Simulation summary

Within AM05, the (001) surface of Na3NbSe4 (space group I-43m) (11.0 Å film) (remark: doubtful: it includes the strain energy of another functional's geometry) is found to have a surface energy of 0.19 J/m². A C_N center (site 4 of 4) in rhombohedral In₅GaN₆ (space group R3) (1 in 12) was studied in PBEsol, where its computed energy gap between occupied and unoccupied states equals 0.000 eV. A Ti_W⁰ center (next to 4 Ti and 4 W) in monoclinic Ti₃W₅ (space group C2/m) (24-atom cell) was studied in TM, where its density of states within about 0.4 eV of the Fermi energy equals 1.063 states/eV per atom. The (10-10) face of rhombohedral ScHf₂Rh₄Zn (space group R-3m) (5.2 Å film) was studied in PBEsol, where its vacuum work function equals 3.89 eV. trigonal Pt₃S₂Se₂Te₂ (space group P3m1) was studied in r2SCAN+SOC, where its density of states within about 0.4 eV of the Fermi energy equals 0.312 states/eV per atom. Within PBEsol, the (10-10) face of hexagonal CoMoP₂ (space group P6₃/mmc) (14.2 Å film) is found to have a vacuum work function of 5.00 eV. Within r2SCAN, CsLaSnF6 (space group P321) is found to have an enthalpy of formation of -3.47 eV per atom. Within PBEsol, a Cs_Rb center (12-fold site) in cubic Rb₃CrH₆ (space group Fm-3m) (1 in 12) is found to have a total magnetization of the cell of 12 μ_B and a largest on-site spin moment of 2.235 μ_B. A N_O center (site 3 of 4) in trigonal TiSi₃O₈ (space group P3) (1 in 24) was studied in PBEsol, where its substitution energy equals 5.52 eV. The (110) face of cubic MnCu₂In (space group Fm-3m) (6.5 Å film) was studied in AM05, where its vacuum work function equals 4.35 eV. AgSbSe3 (space group C2/m) was studied in PBEsol, where its cell volume per atom equals 26.4 Å³/atom. A Hᵢ⁰ center in monoclinic Ca₃Mg₂Ga₄ (space group C2/m) (27-atom cell) was studied in r2SCAN, where its density of states within about 0.4 eV of the Fermi energy equals 0.419 states/eV per atom. A Cu_As⁰ center (4-fold site) in trigonal Ca₃Cu₂Ni₂As₄ (space group P-3m1) (33-atom cell) was studied in r2SCAN, where its density of states within about 0.4 eV of the Fermi energy equals 0.377 states/eV per atom. Within r2SCAN, the (11-20) face of rhombohedral In₃Te₂ (space group R-3m) (8.6 Å film) (remark: doubtful: it includes the strain energy of another functional's geometry) is found to have a surface energy of 0.29 J/m². orthorhombic CoNiInSb (space group Pmma) was studied in vdW-DF-cx, where its enthalpy of formation equals 0.03 eV per atom. Zn substituting for Al in Ga3AlP3As (space group Pmm2) (1 in 4) was studied in optB86b-vdW (remark: doubtful: it includes the strain energy of another functional's geometry), where its substitution energy equals 1.32 eV. Hf3ZrFe4Cu2 (space group P1) was studied in r2SCAN+rVV10, where its density of states within about 0.4 eV of the Fermi energy equals 0.952 states/eV per atom and its formation energy referenced to the C2/c phases of Zr₂Fe₂Cu and Hf₂Fe₂Cu equals 0.764 meV per atom. In the lab, FePd3 (Pm-3m) shows an ordered moment of 3 μB (for Fe, atomically ordered, neutron diffraction). Within PBEsol, L12 FePd₃ is found to have a density of states within about 0.4 eV of the Fermi energy of 1.051 states/eV per atom, a spin polarization near the Fermi level of -51.48 %, a largest on-site spin moment of 3.251 μ_B, a MAE per atom (> 0 for easy axis) of 0.000 meV per atom, an E_MCA/V (easy axis positive) of 0.000 MJ/m³ and an orbital contribution to the magnetic moment of the most magnetic element of 0.074 μ_B. Within HSE06, a Zn_Cu center in rhombohedral Ag₃CuCo₂Sn₂ (space group R-3m) (1 in 4) (remark: doubtful) is found to have a spin polarization near the Fermi level of -7.20 %, a total magnetization of the cell of 15.59 μ_B and a largest on-site spin moment of 2.004 μ_B. Within vdW-DF3-opt1, a V_Ga⁰ center (3-fold site) in tetragonal YGa₆ (space group P4/nbm) (28-atom cell, Ga-rich) (remark: doubtful: it includes the strain energy of another functional's geometry) is found to have a defect formation energy of 1.15 eV. The (10-10) face of hexagonal Y₆MoSb₂ (space group P-62m) (14.0 Å film) was studied in PET-MAD-S 1.6 (machine-learned potential), where its surface energy equals 0.93 J/m². A P_Te center (site 1 of 2) in monoclinic Sc₅BiTe₄ (space group C2/m) (1 in 12) was studied in r2SCAN, where its substitution energy equals -1.65 eV. A Pd_Co⁰ center in tetragonal CoPdNi₅ (space group I4mm) (35-atom cell, from the pure elements) was studied in MACE-MPA-0 (machine-learned potential), where its defect formation energy equals 0.19 eV. The (11-20) surface of BaLaAu4 (space group P6/mmm) (9.5 Å film) was studied in r2SCAN+SOC, where its vacuum work function equals 3.37 eV.